formula & space group & system & theory & m$_{h}$* (harmonic average over directions) [m0] \\
\hline
C8O4S2 & Pca21 & - & TASK & 2.676 \\
carbon dioxide & Pnma, no. 62 & - & rev-vdW-DF2 & 4.257 \\
hexagonal digallium trisulfide & - & - & PBEsol & 0.761 \\
barium dicarbide & C2/m, no. 12 & cell parameters taken from CaC$_{2}$ & MS2 & 1.420 \\